Task: estimate the BLYP result for trigonal Zn3S2Se in P3m1 (remark: doubtful: it includes the strain energy of another functional's geometry).
Answer: E_f -0.9 eV per atom

Q: What does LDA give for hexagonal KAuO in P6_3/mmc (remark: doubtful: it includes the strain energy of another functional's geometry)?
A: The E_f is -0.5 eV per atom.

Q: What does LDA give for RbKO in P4/nmm?
A: The E_f is -1.3 eV per atom.

Task: estimate the PET-MAD-S 1.6 (machine-learned potential) result for orthorhombic PbSi3C2Ge2 in Cmm2.
Answer: E_f 0.5 eV per atom

Task: estimate the LDA result for AlCoO3 in Pm-3m (remark: doubtful: it includes the strain energy of another functional's geometry).
Answer: E_f -1.2 eV per atom

Task: estimate the PET-MAD-S 1.6 (machine-learned potential) result for tetragonal AgCuIn2S4 in I-4.
Answer: E_f -0.6 eV per atom

Q: What does MACE-MPA-0 (machine-learned potential) give for trigonal CdZn5S3Se3 in P3m1?
A: The E_f is -0.7 eV per atom.

Task: estimate the AM05 result for NaScBi2As2 in Pmm2.
Answer: E_f -0.4 eV per atom

Q: What does PBEsol give for KScNb2O6 in P4/mmm (remark: doubtful: it includes the strain energy of another functional's geometry)?
A: The E_f is -2.5 eV per atom.

Task: estimate the PBEsol result for orthorhombic SnSi5C4Ge2 in Pmm2 (remark: doubtful: it includes the strain energy of another functional's geometry).
Answer: E_f 0.3 eV per atom

Task: estimate the PBE+U result for tetragonal LiMnTaO4 in P4_322.
Answer: E_f -2.8 eV per atom

Task: estimate the SevenNet-0 (machine-learned potential) result for orthorhombic MgHf2Ti in Pmm2.
Answer: E_f 0.1 eV per atom